Formula	System	Functional	Remark	Result
zinc blende GaP	arsenic replacing gallium (As<sub>Ga</sub>), net charge +2 per defect, number density 1 x 10^20/cm^3, scattering by free charge carriers excluded	HSE06 (partly with r²SCAN force constants) + T-matrix and Boltzmann transport	the same calculation in r2SCAN missed its lab check on dopants that give free carriers; the defect's scattering is probably a little low	mean phonon-defect scattering rate (0.5 THz) 0.0014 ns⁻¹; mean phonon-defect scattering rate (1 THz) 0.025 ns⁻¹; mean phonon-defect scattering rate (1.5 THz) 0.13 ns⁻¹; mean phonon-defect scattering rate (2 THz) 0.71 ns⁻¹; mean phonon-defect scattering rate (3 THz) 26 ns⁻¹
SiBr<sub>2</sub>⁻ + H dissociation channel of electron attachment to an isolated SiHBr<sub>2</sub> molecule	-	ωB97M-V//ωB97X-D3(BJ)	not checked against measurements	thermochemical threshold energy at 0 K 0.54 eV